DFT results

gaseous HfF, name: hafnium monofluoride by binary-encounter-Bethe (BEB) theory on Hartree-Fock orbitals with an ωB97M-V threshold (remark: not checked against measurements; its ionization threshold is unsure; Hartree-Fock's electronic state may differ from DFT's) → peak value of the total electron ionisation cross-section Q_ion 6.48 Å², electron energy at which the ionization cross section peaks 58 eV
gaseous AlCl2(PH3), name: dichloro(phosphine)aluminium by binary-encounter-Bethe (BEB) theory on Hartree-Fock orbitals with an ωB97M-V threshold (remark: not checked against measurements) → peak value of the total electron ionisation cross-section Q_ion 14.1 Å², electron energy at which the ionization cross section peaks 62 eV
gaseous Mg(OAc)2, name: bis(acetato)magnesium by binary-encounter-Bethe (BEB) theory on Hartree-Fock orbitals with an ωB97M-V threshold (remark: not checked against measurements) → peak value of the total electron ionisation cross-section Q_ion 15.1 Å², electron energy at which the ionization cross section peaks 90 eV
gaseous SiH2Br2, name: dibromosilane by binary-encounter-Bethe (BEB) theory on Hartree-Fock orbitals with an ωB97M-V threshold (remark: not checked against measurements) → peak value of the total electron ionisation cross-section Q_ion 11.4 Å², electron energy at which the ionization cross section peaks 62 eV
gaseous RhF2(OH), name: difluoro(hydroxo)rhodium by binary-encounter-Bethe (BEB) theory on Hartree-Fock orbitals with an ωB97M-V threshold (remark: not checked against measurements; Hartree-Fock's electronic state may differ from DFT's) → peak value of the total electron ionisation cross-section Q_ion 7.70 Å², electron energy at which the ionization cross section peaks 111 eV
gaseous Rh(NMe2)2, name: bis(dimethylamido)rhodium by binary-encounter-Bethe (BEB) theory on Hartree-Fock orbitals with an ωB97M-V threshold (remark: not checked against measurements; its ionization threshold is unsure; Hartree-Fock's electronic state may differ from DFT's) → peak value of the total electron ionisation cross-section Q_ion 21.0 Å², electron energy at which the ionization cross section peaks 78 eV
gaseous GaH(PH3), name: hydrido(phosphine)gallium by binary-encounter-Bethe (BEB) theory on Hartree-Fock orbitals with an ωB97M-V threshold (remark: not checked against measurements) → peak value of the total electron ionisation cross-section Q_ion 9.13 Å², electron energy at which the ionization cross section peaks 58 eV